crystal, symmetry, case, theory, remark, result
ordered AlP₀.₅As₀.₅, R3m, -, DFT-PBEsol, -, electron effective mass m* 0.32 mₑ
CuAl₂, P4/mmm, -, WC, -, electronic density of states near the Fermi level (within about 0.2 eV) 0.309 states/eV per atom
ordered Ge₀.₄₃₇₅Si₀.₅₆₂₅, P3m1, -, DFT-PBE, doubtful: the gap is so narrow that the bands may be crossed or inverted, theoretical bandgap energy 0.11 eV
AlTi₂C, P6₃/mmc, lattice parameters set to V₂AlC values, DFT-PBEsol, -, electronic density of states near the Fermi level (within about 0.2 eV) 0.359 states/eV per atom